Calculated properties

PET-OMat-S (machine-learned potential) gives tetragonal CeCd3 (space group I4/mmm) a mean atomic volume of 24.8 Å³/atom.
r2SCAN+D3(BJ) gives monoclinic Zr2TiS4Se2 (space group Cm) a bulk modulus B0 of 38 GPa.
EV93 gives Zn_Ni (site 2 of 3) in orthorhombic Fe3Ni5 (space group Cmmm) (on 1 of 20 sublattice sites) an electronic density of states near the Fermi level (within about 0.4 eV) of 0.781 states/eV per atom, a near-EF spin polarization of -58.97 %, a total magnetic moment per cell of 44.51 μ_B and a largest on-site spin moment of 2.792 μ_B.
HSE gives a neutral S vacancy (site 2 of 3) in 6H-ZnS (space group P63mc) (36-atom cell) a calculated maximum gap around the Fermi energy of 2.958 eV and a calculated highest occupied to lowest unoccupied eigenvalue gap of 2.958 eV. Experiment gives undoped ZnS (6H, P63mc) a band gap of 3.84 eV.